Calculated properties

Ni13Pt11 in I4/mmm by r2SCAN meta-GGA -> ΔEf -0.12 eV per atom
Li3BiMg2O6 in No. 12 by r2SCAN+rVV10 -> ΔEf -2.16 eV per atom
Sr2Pb4(OH)2S5 in No. 166 by r2SCAN+rVV10 -> ΔEf -1.33 eV per atom
Cu2BeGeSe4 in No. 121 by HSE06 hybrid DFT -> ΔEf -0.48 eV per atom
BaPt2O4 in No. 2, without spin polarization by r2SCAN meta-GGA -> ΔEf -1.42 eV per atom
Sr23SiO24 in Amm2 by r2SCAN meta-GGA -> ΔEf -2.90 eV per atom
Sr2La2Sc2O7S in No. 65 by r2SCAN meta-GGA -> ΔEf -3.46 eV per atom
Li2CdSiSe4 in No. 82 by r2SCAN meta-GGA -> ΔEf -0.97 eV per atom
SrB2S4 in No. 125 by r2SCAN meta-GGA -> ΔEf -1.10 eV per atom
ScInI6 in No. 58 by r2SCAN meta-GGA -> ΔEf -1.00 eV per atom
Ba4SmSbS4 in No. 87 by r2SCAN+rVV10 -> ΔEf -2.17 eV per atom
In16OsMo7O48 in No. 65 by r2SCANh -> ΔEf -1.82 eV per atom
InSbO2F4 in No. 14 by r2SCAN+rVV10 -> ΔEf -2.28 eV per atom
V5S9 in No. 5 by r2SCAN meta-GGA -> ΔEf -1.09 eV per atom
NiAs-type titanium arsenide in No. 194 by r2SCAN meta-GGA -> ΔEf -1.05 eV per atom
ordered MgSn0.5Ge0.5P2 in No. 82 by HSE06 hybrid DFT -> ΔEf -0.38 eV per atom
Sr5Bi3 in No. 193 by r2SCAN meta-GGA -> ΔEf -1.09 eV per atom
Sr3Bi2Se6 in No. 166 by r2SCAN+rVV10 -> ΔEf -1.47 eV per atom
Mg2VN3 in No. 36 by r2SCAN+rVV10 -> ΔEf -1.21 eV per atom
Mg4MnO4N in No. 139 by r2SCAN+rVV10 -> ΔEf -2.53 eV per atom
Bi3Al3Mo2Se13 in No. 149, without spin polarization by HSE06+D3 -> ΔEf -0.65 eV per atom
BiAlO3 in No. 36 by r2SCAN meta-GGA -> ΔEf -2.21 eV per atom
KCr3Ir2S8 in No. 12 by r2SCAN meta-GGA -> ΔEf -0.92 eV per atom
CaCeAlGeO6 in No. 146 by r2SCAN+U -> ΔEf -3.13 eV per atom